DFT results

Calculations on MoRh6Pd (P4/mmm) with r2SCAN yield an unscreened intraband plasma energy of 5.90 eV, a minimum unscreened plasma energy over polarizations of 5.15 eV, an energy of the lowest plasmon mode of 9.21 eV, a localized surface plasmon resonance quality factor −ε_1/ε_2 at 633 nm of 0.60, a fraction of incident sunlight absorbed by an opaque specimen of 23 % and a luminous transmittance T_lum for a 10 nm thin film of 9 %.
Calculations on RhCu2Sn4 (R-3m) with r2SCAN yield an unscreened intraband plasma energy of 6.43 eV, a minimum unscreened plasma energy over polarizations of 5.45 eV, an energy of the lowest plasmon mode of 14.61 eV, a localized surface plasmon resonance quality factor −ε_1/ε_2 at 633 nm of 0.28, a fraction of incident sunlight absorbed by an opaque specimen of 32 % and a luminous transmittance T_lum for a 10 nm thin film of 17 %.
Calculations on Ca3NiAl3Sn2 (P-62m) with r2SCAN yield an unscreened intraband plasma energy of 3.34 eV, a minimum unscreened plasma energy over polarizations of 2.97 eV, an energy of the lowest plasmon mode of 13.28 eV, a localized surface plasmon resonance quality factor −ε_1/ε_2 at 633 nm of 0.07, a fraction of incident sunlight absorbed by an opaque specimen of 45 % and a luminous transmittance T_lum for a 10 nm thin film of 24 %.
Calculations on TmCuSb2 (P4/nmm) with r2SCAN yield an unscreened intraband plasma energy of 5.12 eV, a minimum unscreened plasma energy over polarizations of 2.48 eV, an energy of the lowest plasmon mode of 15.55 eV, a fraction of incident sunlight absorbed by an opaque specimen of 45 %, a luminous transmittance T_lum for a 10 nm thin film of 26 % and a width of the energy range where the principal components of Re ε differ in sign of 0.00 eV.
With r2SCAN, we obtain for Sc4RuCu (P4/mmm) an unscreened intraband plasma energy of 2.88 eV, a minimum unscreened plasma energy over polarizations of 2.76 eV, an energy of the lowest plasmon mode of 12.76 eV, a localized surface plasmon resonance quality factor −ε_1/ε_2 at 633 nm of 0.20, a fraction of incident sunlight absorbed by an opaque specimen of 45 % and a luminous transmittance T_lum for a 10 nm thin film of 38 %.
With r2SCAN, we obtain for TaNb12In3 (Pmmm) an unscreened intraband plasma energy of 2.87 eV, a minimum unscreened plasma energy over polarizations of 2.74 eV, an energy of the lowest plasmon mode of 19.51 eV, a localized surface plasmon resonance quality factor −ε_1/ε_2 at 633 nm of 0.19, a fraction of incident sunlight absorbed by an opaque specimen of 35 % and a luminous transmittance T_lum for a 10 nm thin film of 18 %.
Calculations on YPdCuSn2 (I-4m2) with r2SCAN yield an unscreened intraband plasma energy of 5.38 eV, a minimum unscreened plasma energy over polarizations of 4.79 eV, an energy of the lowest plasmon mode of 13.00 eV, a localized surface plasmon resonance quality factor −ε_1/ε_2 at 633 nm of 0.16, a fraction of incident sunlight absorbed by an opaque specimen of 44 % and a luminous transmittance T_lum for a 10 nm thin film of 35 %.
With r2SCAN, we obtain for MoIrZn (P4mm) an unscreened intraband plasma energy of 5.26 eV, a minimum unscreened plasma energy over polarizations of 3.53 eV, an energy of the lowest plasmon mode of 14.14 eV, a fraction of incident sunlight absorbed by an opaque specimen of 39 %, a luminous transmittance T_lum for a 10 nm thin film of 11 % and a width of the energy range where the principal components of Re ε differ in sign of 0.00 eV.
With r2SCAN, we obtain for LaYInAl (F-43m) an unscreened intraband plasma energy of 3.61 eV, an energy of the lowest plasmon mode of 12.39 eV, a localized surface plasmon resonance quality factor −ε_1/ε_2 at 633 nm of 0.19, a fraction of incident sunlight absorbed by an opaque specimen of 39 %, a luminous transmittance T_lum for a 10 nm thin film of 19 % and an average interband contribution to Im(ε) in the 800–2500 nm range of 32.
Calculations on WMnRuAl (F-43m) with r2SCAN yield an unscreened intraband plasma energy of 2.29 eV, an energy of the lowest plasmon mode of 22.91 eV, an interband threshold energy E_ib of 0.49 eV, a fraction of incident sunlight absorbed by an opaque specimen of 43 %, a luminous transmittance T_lum for a 10 nm thin film of 8 % and an average interband contribution to Im(ε) in the 800–2500 nm range of 5.5.
With r2SCAN, we obtain for MnCoGa2 (I4/mmm) an unscreened intraband plasma energy of 3.13 eV, a minimum unscreened plasma energy over polarizations of 2.18 eV, an energy of the lowest plasmon mode of 16.00 eV, a fraction of incident sunlight absorbed by an opaque specimen of 43 %, a luminous transmittance T_lum for a 10 nm thin film of 18 % and a width of the energy range where the principal components of Re ε differ in sign of 0.02 eV.
With r2SCAN, we obtain for LaCu4Al6 (P-6m2) an unscreened intraband plasma energy of 4.39 eV, a minimum unscreened plasma energy over polarizations of 3.79 eV, an energy of the lowest plasmon mode of 15.13 eV, a localized surface plasmon resonance quality factor −ε_1/ε_2 at 633 nm of 0.30, a fraction of incident sunlight absorbed by an opaque specimen of 34 % and a luminous transmittance T_lum for a 10 nm thin film of 15 %.
Calculations on SrZn2Sn2 (P4/nmm) with r2SCAN yield an unscreened intraband plasma energy of 4.87 eV, a minimum unscreened plasma energy over polarizations of 1.57 eV, an energy of the lowest plasmon mode of 12.19 eV, a fraction of incident sunlight absorbed by an opaque specimen of 42 %, a luminous transmittance T_lum for a 10 nm thin film of 16 % and a width of the energy range where the principal components of Re ε differ in sign of 0.36 eV.
With r2SCAN, we obtain for ScNiCu2 (I-4m2) an unscreened intraband plasma energy of 4.45 eV, an energy of the lowest plasmon mode of 12.98 eV, a fraction of incident sunlight absorbed by an opaque specimen of 45 %, a luminous transmittance T_lum for a 10 nm thin film of 21 %, a width of the energy range where the principal components of Re ε differ in sign of 0.00 eV and an average interband contribution to Im(ε) in the 800–2500 nm range of 20.
With r²SCAN+rVV10, we obtain for Zn3InSb3 (R-3) an unscreened intraband plasma energy of 3.61 eV, a minimum unscreened plasma energy over polarizations of 2.82 eV, an energy of the lowest plasmon mode of 13.67 eV, a fraction of incident sunlight absorbed by an opaque specimen of 46 %, a luminous transmittance T_lum for a 10 nm thin film of 22 % and a width of the energy range where the principal components of Re ε differ in sign of 0.00 eV.
Calculations on ScMg3Zn8 (R3m) with r2SCAN yield an unscreened intraband plasma energy of 4.42 eV, a minimum unscreened plasma energy over polarizations of 4.33 eV, an energy of the lowest plasmon mode of 12.50 eV, a localized surface plasmon resonance quality factor −ε_1/ε_2 at 633 nm of 0.49, a fraction of incident sunlight absorbed by an opaque specimen of 27 % and a luminous transmittance T_lum for a 10 nm thin film of 14 %.
With r2SCAN, we obtain for Sc3Au4In (P4/mmm) an unscreened intraband plasma energy of 4.89 eV, an energy of the lowest plasmon mode of 11.81 eV, a localized surface plasmon resonance quality factor −ε_1/ε_2 at 633 nm of 0.21, a fraction of incident sunlight absorbed by an opaque specimen of 41 %, a luminous transmittance T_lum for a 10 nm thin film of 39 % and a width of the energy range where the principal components of Re ε differ in sign of 0.00 eV.
Calculations on Sc4Rh2PtGa (R-3m) with r2SCAN yield an unscreened intraband plasma energy of 4.96 eV, a minimum unscreened plasma energy over polarizations of 4.90 eV, an energy of the lowest plasmon mode of 13.01 eV, a localized surface plasmon resonance quality factor −ε_1/ε_2 at 633 nm of 0.48, a fraction of incident sunlight absorbed by an opaque specimen of 40 % and a luminous transmittance T_lum for a 10 nm thin film of 52 %.
With r2SCAN, we obtain for LaY2In (P4/mmm) an unscreened intraband plasma energy of 3.45 eV, a minimum unscreened plasma energy over polarizations of 2.05 eV, an energy of the lowest plasmon mode of 11.99 eV, a fraction of incident sunlight absorbed by an opaque specimen of 43 %, a luminous transmittance T_lum for a 10 nm thin film of 23 % and a width of the energy range where the principal components of Re ε differ in sign of 0.00 eV.
Calculations on Ca2Pd4AuAs3 (P-4m2) with r2SCAN yield an unscreened intraband plasma energy of 4.35 eV, a minimum unscreened plasma energy over polarizations of 3.83 eV, an energy of the lowest plasmon mode of 13.65 eV, a localized surface plasmon resonance quality factor −ε_1/ε_2 at 633 nm of 0.51, a fraction of incident sunlight absorbed by an opaque specimen of 42 % and a luminous transmittance T_lum for a 10 nm thin film of 40 %.
Calculations on LaPd6Si4 (P-6m2) with r2SCAN yield an unscreened intraband plasma energy of 3.71 eV, a minimum unscreened plasma energy over polarizations of 3.29 eV, an energy of the lowest plasmon mode of 16.36 eV, a localized surface plasmon resonance quality factor −ε_1/ε_2 at 633 nm of 0.05, a fraction of incident sunlight absorbed by an opaque specimen of 43 % and a luminous transmittance T_lum for a 10 nm thin film of 33 %.
Calculations on Ca2Au3Sn (Pmm2) with r2SCAN yield an unscreened intraband plasma energy of 4.96 eV, a minimum unscreened plasma energy over polarizations of 4.65 eV, an energy of the lowest plasmon mode of 10.81 eV, a fraction of incident sunlight absorbed by an opaque specimen of 38 %, a luminous transmittance T_lum for a 10 nm thin film of 33 % and a width of the energy range where the principal components of Re ε differ in sign of 0.00 eV.
With r2SCAN, we obtain for LaZn2Al3 (C2/m) an unscreened intraband plasma energy of 3.58 eV, a minimum unscreened plasma energy over polarizations of 2.47 eV, an energy of the lowest plasmon mode of 13.37 eV, a localized surface plasmon resonance quality factor −ε_1/ε_2 at 633 nm of 0.23, a fraction of incident sunlight absorbed by an opaque specimen of 34 % and a luminous transmittance T_lum for a 10 nm thin film of 15 %.
With r2SCAN, we obtain for Er2Al3Ge4 (Cmce) an unscreened intraband plasma energy of 3.75 eV, a minimum unscreened plasma energy over polarizations of 1.90 eV, an energy of the lowest plasmon mode of 16.18 eV, a fraction of incident sunlight absorbed by an opaque specimen of 36 %, a luminous transmittance T_lum for a 10 nm thin film of 12 % and a width of the energy range where the principal components of Re ε differ in sign of 0.00 eV.
Calculations on SrPd3Bi3 (P6_3/m) with r²SCAN+rVV10 yield an unscreened intraband plasma energy of 3.05 eV, a minimum unscreened plasma energy over polarizations of 2.53 eV, an energy of the lowest plasmon mode of 10.96 eV, a localized surface plasmon resonance quality factor −ε_1/ε_2 at 633 nm of 0.15, a fraction of incident sunlight absorbed by an opaque specimen of 43 % and a luminous transmittance T_lum for a 10 nm thin film of 32 %.
With r2SCAN, we obtain for SrPdZn2Ge (Imm2) an unscreened intraband plasma energy of 4.90 eV, a minimum unscreened plasma energy over polarizations of 4.43 eV, an energy of the lowest plasmon mode of 12.81 eV, a localized surface plasmon resonance quality factor −ε_1/ε_2 at 633 nm of 0.15, a fraction of incident sunlight absorbed by an opaque specimen of 41 % and a luminous transmittance T_lum for a 10 nm thin film of 26 %.
With r2SCAN, we obtain for TaFeRu2 (Fm-3m) an unscreened intraband plasma energy of 3.93 eV, an energy of the lowest plasmon mode of 16.10 eV, a fraction of incident sunlight absorbed by an opaque specimen of 43 %, a luminous transmittance T_lum for a 10 nm thin film of 19 % and an average interband contribution to Im(ε) in the 800–2500 nm range of 31.
With r2SCAN, we obtain for CaY2Ir9 (R-3m) an unscreened intraband plasma energy of 3.13 eV, a minimum unscreened plasma energy over polarizations of 3.04 eV, an energy of the lowest plasmon mode of 14.55 eV, a localized surface plasmon resonance quality factor −ε_1/ε_2 at 633 nm of 0.29, a fraction of incident sunlight absorbed by an opaque specimen of 35 % and a luminous transmittance T_lum for a 10 nm thin film of 16 %.
With r2SCAN, we obtain for CoGe2 (Fm-3m) an unscreened intraband plasma energy of 5.70 eV, an energy of the lowest plasmon mode of 18.79 eV, a fraction of incident sunlight absorbed by an opaque specimen of 43 %, a luminous transmittance T_lum for a 10 nm thin film of 24 % and an average interband contribution to Im(ε) in the 800–2500 nm range of 22.
With r2SCAN, we obtain for ordered Hf0.5Zr0.5Zn (P4/mmm) an unscreened intraband plasma energy of 2.23 eV, a minimum unscreened plasma energy over polarizations of 2.14 eV, an energy of the lowest plasmon mode of 15.61 eV, a fraction of incident sunlight absorbed by an opaque specimen of 44 %, a luminous transmittance T_lum for a 10 nm thin film of 17 % and a width of the energy range where the principal components of Re ε differ in sign of 0.00 eV.
Calculations on Sr3Ni2Cu2P4 (P-3m1) with r2SCAN yield an unscreened intraband plasma energy of 3.14 eV, a minimum unscreened plasma energy over polarizations of 0.16 eV, an energy of the lowest plasmon mode of 14.77 eV, a fraction of incident sunlight absorbed by an opaque specimen of 59 %, a luminous transmittance T_lum for a 10 nm thin film of 48 % and a width of the energy range where the principal components of Re ε differ in sign of 0.34 eV.
Calculations on TbIrSi (Pnma) with r2SCAN yield an unscreened intraband plasma energy of 2.78 eV, a minimum unscreened plasma energy over polarizations of 2.39 eV, an energy of the lowest plasmon mode of 17.63 eV, a fraction of incident sunlight absorbed by an opaque specimen of 53 %, a luminous transmittance T_lum for a 10 nm thin film of 32 % and a width of the energy range where the principal components of Re ε differ in sign of 0.00 eV.